DFT results

BaCaAl4O8 (space group Pm) (-0.75% (100) biaxial strain) was studied in rigid-ion Morse (force field), where its energy relative to the unstrained structure equals 0.998 meV atom⁻¹ and its mean in-plane stress σ$_∥$ (positive = tensile) equals -1.961 GPa.

Bi$_6$S$_2$Te$_7$ (space group C2/m) (-1.5% equibiaxial strain in (100)) was studied in rev-vdW-DF2, where its energy relative to the unstrained structure equals 4.295 meV atom⁻¹ and its mean in-plane stress σ$_∥$ (positive = tensile) equals -1.295 GPa.

Within rVV10, C$_2$Cl$_2$FNS (space group P2$_1$2$_1$2$_1$) (+3.6% equibiaxial strain in (001)) is found to have an energy relative to the unstrained structure of 2.113 meV atom⁻¹ and a mean in-plane stress σ$_∥$ (positive = tensile) of 0.428 GPa.

Within PET-OMat-S+D3(BJ) (machine-learned potential), Bi$_2$Ge$_3$O$_9$ (space group P6$_3$/m) (+0.5% equibiaxial strain in (0001)) is found to have an energy relative to the unstrained structure of 0.240 meV atom⁻¹ and a mean in-plane stress σ$_∥$ (positive = tensile) of 0.504 GPa.

Within MACE-MPA-0 (machine-learned potential), RhBa$_4$P (space group C2/m) (-1.6% equibiaxial strain in (001)) is found to have an energy relative to the unstrained structure of 1.231 meV atom⁻¹ and a mean in-plane stress σ$_∥$ (positive = tensile) of -0.253 GPa.

Al$_2$PtIrMg$_4$ (space group P-6m2) (-2% equibiaxial strain in (0001)) was studied in SCAN+rVV10, where its energy relative to the unstrained structure equals 11.57 meV atom⁻¹ and its mean in-plane stress σ$_∥$ (positive = tensile) equals -5.822 GPa.

stannite CCdTS (space group I-42m) (uniaxial strain ε = -1% along [100]) was studied in vdW-DF-cx, where its energy relative to the unstrained structure equals 0.721 meV atom⁻¹ and its uniaxial stress (tension positive) equals -0.336 GPa.

Within DFT-PBEsol, rock salt zinc(II) oxide (space group Fm-3m) (uniaxial strain ε = -1.5% along [001]) is found to have an energy relative to the unstrained structure of 1.182 meV atom⁻¹ and a uniaxial stress (tension positive) of -2.318 GPa.

Within r²SCAN+D3(BJ), ZrAs$_2$O$_6$F$_2$ (space group P-3m1) (ε = +2.4% along [0001], all other strain components zero) (remark: doubtful: it relaxed to a cell whose proportions differ from the given one's by over 8%) is found to have an energy relative to the unstrained structure of -0.248 meV atom⁻¹ and a uniaxial stress (tension positive) of 0.260 GPa.

CsSrCO3F (space group P-6m2) (-2% biaxial strain in the (11-20) plane) was studied in DFT-PBEsol, where its energy relative to the unstrained structure equals 5.233 meV atom⁻¹ and its mean in-plane stress σ$_∥$ (positive = tensile) equals -2.044 GPa.

Ni$_7$W (space group P-6m2) (uniaxial strain ε = -1.5% along [1-100]) was studied in PET-OMat-S (machine-learned potential), where its energy relative to the unstrained structure equals 2.081 meV atom⁻¹ and its uniaxial stress (tension positive) equals -3.897 GPa.

SnTiBa$_2$O$_6$ (space group P4/mmm) (+5.4% [001]/[110] shear strain) was studied in SevenNet-l3i5 (machine-learned potential), where its energy relative to the unstrained structure equals 12.84 meV atom⁻¹ and its shear stress equals 5.508 GPa.

Within MACE-MPA-0 (machine-learned potential), EuFCl (space group P4/nmm) (-1% uniaxial strain along [001]) is found to have an energy relative to the unstrained structure of 0.374 meV atom⁻¹ and a uniaxial stress (tension positive) of -0.636 GPa.

ZnBiPTe (space group R-3m) (+0.5% equibiaxial strain in (0001)) was studied in r²SCAN+D3(BJ), where its energy relative to the unstrained structure equals 0.414 meV atom⁻¹ and its mean in-plane stress σ$_∥$ (positive = tensile) equals 0.552 GPa.

Within DFT-PBEsol, Bi$_3$As$_5$Te$_6$ (space group Pm) (-1% equibiaxial strain in (001)) is found to have an energy relative to the unstrained structure of 1.484 meV atom⁻¹ and a mean in-plane stress σ$_∥$ (positive = tensile) of -0.837 GPa.

HfAg$_3$F$_7$ (space group Cm) (uniaxial strain ε = -2.4% along [100]) was studied in DFT (r2SCAN), where its energy relative to the unstrained structure equals 1.055 meV atom⁻¹ and its uniaxial stress (tension positive) equals -0.871 GPa.

Within SevenNet-l3i5 (machine-learned potential), Co$_3$RbO$_6$ (space group C2/m) (+1% equibiaxial strain in (010)) is found to have an energy relative to the unstrained structure of 0.755 meV atom⁻¹ and a mean in-plane stress σ$_∥$ (positive = tensile) of 0.864 GPa.

Within MACE-MPA-0 (machine-learned potential), δ-Al3Ni2 (space group P-3m1) (+1.5% shear strain between [1-100] and [0001]) is found to have an energy relative to the unstrained structure of 0.859 meV atom⁻¹ and a shear stress of 1.327 GPa.

Within vdW-DF2, Sn$_3$CdMg$_2$O$_6$ (space group Cm) (+4.5% [100]/[010] shear strain) is found to have an energy relative to the unstrained structure of 0.903 meV atom⁻¹ and a shear stress of 0.332 GPa.

Within DFT-PBEsol, chalcopyrite cadmium tin diphosphide (space group I-42d) (-1.5% equibiaxial strain in (001)) is found to have an energy relative to the unstrained structure of 3.775 meV atom⁻¹ and a mean in-plane stress σ$_∥$ (positive = tensile) of -1.297 GPa.

Within SevenNet-0 (machine-learned potential), AuFeY$_2$ (space group P4/mmm) (-1.5% equibiaxial strain in (001)) is found to have an energy relative to the unstrained structure of 2.223 meV atom⁻¹ and a mean in-plane stress σ$_∥$ (positive = tensile) of -1.025 GPa.

PbGe$_3$C$_2$ (space group P3m1) (-0.75% equibiaxial strain in (11-20)) was studied in CHGNet 0.3.0 (machine-learned potential) (remark: doubtful: it relaxed to a cell whose proportions differ from the given one's by over 8%), where its energy relative to the unstrained structure equals 0.687 meV atom⁻¹ and its mean in-plane stress σ$_∥$ (positive = tensile) equals -0.754 GPa.

ZrCu$_2$Sr$_2$Se$_5$ (space group C2/m) (ε = +3% along [010], all other strain components zero) was studied in DFT (r2SCAN), where its energy relative to the unstrained structure equals 7.267 meV atom⁻¹ and its uniaxial stress (tension positive) equals 3.313 GPa.

Within DFT-PBEsol, Sn$_3$GaIn$_2$Ag$_2$ (space group C222) (-1% equibiaxial strain in (100)) (remark: doubtful: the k-mesh, or the interpolation on it, may be too coarse) is found to have an energy relative to the unstrained structure of 0.639 meV atom⁻¹ and a mean in-plane stress σ$_∥$ (positive = tensile) of -0.426 GPa.

Ge3Si3N8 (space group R3) (+1.5% uniaxial strain along [0001]) was studied in DFT-PBEsol, where its energy relative to the unstrained structure equals 2.742 meV atom⁻¹ and its uniaxial stress (tension positive) equals 6.020 GPa.

Within DFT (LDA), AgSr$_5$ (space group P4/mmm) ((100)-plane biaxial strain: +2%, cell clamped out of plane) (remark: doubtful) is found to have an energy relative to the unstrained structure of 6.112 meV atom⁻¹.

Bi$_4$Te$_4$SeS (space group P2/m) (uniaxial strain ε = -0.75% along [010]) was studied in r²SCAN+D3(BJ), where its energy relative to the unstrained structure equals 0.359 meV atom⁻¹ and its uniaxial stress (tension positive) equals -0.453 GPa.

Within r²SCAN+D3(BJ), C$_3$H$_3$BrN$_2$O$_3$ (space group P2$_1$/m) (+1% equibiaxial strain in (100)) is found to have an energy relative to the unstrained structure of 0.201 meV atom⁻¹ and a mean in-plane stress σ$_∥$ (positive = tensile) of 0.288 GPa.

Within DFT-PBEsol, AuAgK$_2$Rb$_2$P$_2$ (space group Pm) (-0.75% equibiaxial strain in (010)) is found to have an energy relative to the unstrained structure of 0.524 meV atom⁻¹ and a mean in-plane stress σ$_∥$ (positive = tensile) of -0.368 GPa.

Within N12, BiPbRb (space group P6$_3$mc) (+1% equibiaxial strain in (11-20)) is found to have an energy relative to the unstrained structure of 0.641 meV atom⁻¹ and a mean in-plane stress σ$_∥$ (positive = tensile) of 0.269 GPa.

Within DFT (r2SCAN), Li2Si3O7 (space group Pbcm) (+1.6% uniaxial strain along [100], other dimensions held) is found to have an energy relative to the unstrained structure of 1.071 meV atom⁻¹ and a uniaxial stress (tension positive) of 1.777 GPa.

Within Stillinger-Weber (force field), Zn$_5$Hg$_3$S$_6$Se$_2$ (space group P3m1) (-1.6% equibiaxial strain in (0001)) is found to have an energy relative to the unstrained structure of 4.038 meV atom⁻¹ and a mean in-plane stress σ$_∥$ (positive = tensile) of -1.750 GPa.